Calculated properties

Fe2Pd [P-3m1] was studied in PBEsol+SOC, where its net magnetization equals 2.0 Bohr magnetons per atom.
Within DD-r2SCANH, Na2CdMnCl6 [R3] is found to have a net magnetization of 0.5 Bohr magnetons per atom.
GdSBr [P4/nmm] was studied in DFT (LDA), where its net magnetization equals 2.3 Bohr magnetons per atom.
MnNi2Co3 [C2/m] was studied in HISS, where its net magnetization equals 1.8 Bohr magnetons per atom.
Within DFT (PBEsol), FeCu8 [I4/mmm] is found to have a net magnetization of 0.3 Bohr magnetons per atom.
UPt4Cd [F-43m] was studied in WC (remark: not the ground state), where its net magnetization equals 0.3 Bohr magnetons per atom.
Within LDA+U, K2MnF5 [P4/mmm] (remark: not the ground state) is found to have a net magnetization of 0.5 Bohr magnetons per atom.
Ni3Nb2S8 [P-3m1] was studied in HSE06+D3(BJ) (remark: not the ground state), where its net magnetization equals 0.5 Bohr magnetons per atom.
CaMn2C2 [Fddd] (FM spin arrangement) was studied in DFT (LDA), where its net magnetization equals 0.3 Bohr magnetons per atom.
MgVO3 [Cmcm] (+2.4% biaxial strain in the (100) plane) was studied in DFT (r2SCAN), where its net magnetization equals 0.2 Bohr magnetons per atom.
Sr2Cr2O5 [Pmmm] was studied in optPBE-vdW, where its net magnetization equals 0.5 Bohr magnetons per atom.
LaSm3N4 [Pm-3m] (-1.2% uniaxial strain along [110]) was studied in DFT (PBEsol), where its net magnetization equals 1.9 Bohr magnetons per atom.
Within hybrid DFT (HSE06), LaCoPtSi2 [P4/nmm] is found to have a net magnetization of 0.2 Bohr magnetons per atom.
Within r2SCAN+rVV10, PdAu5Ni4 [Cmmm] is found to have a net magnetization of 0.3 Bohr magnetons per atom.
Within DFT (r2SCAN), Mn2InTaO6 [R3] is found to have a net magnetization of 0.0 Bohr magnetons per atom.
Within vdW-DF2, Fe4Sb5O13 [P-1] (same cell size and shape as Fe4As5O13) is found to have a net magnetization of 0.9 Bohr magnetons per atom.
Within AM05, FeRh4AuGa2 [P4/mmm] is found to have a net magnetization of 0.6 Bohr magnetons per atom.
Within DFT (PBEsol), Fe3Ir2Ni5 [P3m1] is found to have a net magnetization of 0.9 Bohr magnetons per atom.
Within DFT (PBEsol), NiCo2Cu2Al [Imm2] is found to have a net magnetization of 0.5 Bohr magnetons per atom.
Within LDA+SOC, YbMn2Ge2 [I4/mmm] ((001)-plane biaxial strain: +0.8%) (remark: not the ground state; 4f moments left out) is found to have a net magnetization of 0.9 Bohr magnetons per atom.
MnAlSn [P4/nmm] (all spins aligned parallel) was studied in hybrid DFT (HSE06), where its net magnetization equals 1.0 Bohr magnetons per atom.
Cr3WTi2C6 [C2/m] (-4.5% strain applied along the [010] axis) was studied in DFT (PBEsol), where its net magnetization equals 0.1 Bohr magnetons per atom.
Within HSE06+D3(BJ), C4H12CuN2O6 [C2/c] is found to have a net magnetization of 0.0 Bohr magnetons per atom.
A sheet of TiCl3 was studied in r2SCAN+rVV10, where its net magnetization equals 0.2 Bohr magnetons per atom.
PbCu3O4 [Pc] was studied in DFT (r2SCAN), where its net magnetization equals 0.2 Bohr magnetons per atom.
Within HISS, HgMn3Se3Te [P3m1] (remark: not the ground state) is found to have a net magnetization of 1.9 Bohr magnetons per atom.
TaWMo4CoIr [Pmm2] was studied in DFT (r2SCAN), where its net magnetization equals 0.3 Bohr magnetons per atom.
GdNbO4 [C2/c] (+3% biaxial (001) strain at constant perpendicular cell length) was studied in PBEsol+U+SOC, where its net magnetization equals 1.2 Bohr magnetons per atom.
BaIrPtO6 [P312] was studied in r2SCAN+rVV10, where its net magnetization equals 0.3 Bohr magnetons per atom.
Within DFT (r2SCAN), Nb2VPt [P42/mmc] (spins ferromagnetic) is found to have a net magnetization of 0.2 Bohr magnetons per atom.
TaVGe [P-62m] was studied in MS-B86bl, where its net magnetization equals 0.4 Bohr magnetons per atom.
CoPt3Cu4 [C2/m] was studied in DFT (PBEsol), where its net magnetization equals 0.2 Bohr magnetons per atom.